First-principles data

We ran HSE06 on SrCu4Ge3 [P4/mmm] and found that its computed band gap is 0.00 eV.
When Hf [Pm-3n] is calculated with HSE06, the computed band gap is 0.00 eV. Experiment gives Hf (phase not stated) a band gap of 0 eV (a metal, no gap).